[r²SCAN+U] MgMnUO6 in P42nm: magnesium electric field gradient (V_zz) = -0.59 ×10²¹ V/m², electric field gradient asymmetry η at the magnesium nucleus = 0.42, Mg quadrupolar coupling magnitude = 2.82 MHz, maximum magnesium nuclear quadrupole resonance (NQR) frequency = 0.817 MHz, manganese electric field gradient (V_zz) = 1.96 ×10²¹ V/m², electric field gradient asymmetry η at the manganese nucleus = 0.37
[r²SCAN+rVV10] C13H16Ru in P-1: E_hull = 162 meV per atom, E_coh per atom = 4.82 eV per atom, D_calc = 1.84 g cm⁻³
[r2SCAN] Zr3CBi in Cmcm: C44 = 72.5 GPa, C55 = 90.3 GPa, C66 = 95.2 GPa
[r2SCAN] TlSCN in Pbcm: E_hull = 165 meV per atom, E_coh per atom = 4.37 eV per atom, D_calc = 5.02 g cm⁻³, formation energy per atom including spin-orbit coupling = 0.038 eV per atom; vs lab value: density = 4.956 g/cm³ (orthorhombic), formation enthalpy = 6.8 kcal/mol (single crystal, 298 K)
[r²SCAN+rVV10 shifted to the HSE06 gap] K2CuMgBr5 in Cmc21: long-wavelength refractive index = 1.78, electronic dielectric constant = 3.16, refractive index at 589 nm = 1.81, long-wavelength birefringence = 0.025, Δn at 589 nm = 0.030, Abbe number V_d = 34
[r2SCAN] Ba4TiRu3O12 in R-3m: number of electrons in occupied 2p states per O atom = 5.0, VBM-referenced center of mass of the occupied O 2p partial DOS = -3.85 eV
[r2SCAN] RbZn(HSeO3)2Cl in P2/c: calculated band gap = 4.93 eV
[HSE06] Na2CeSbTe4 in P2/m: calculated band gap = 1.36 eV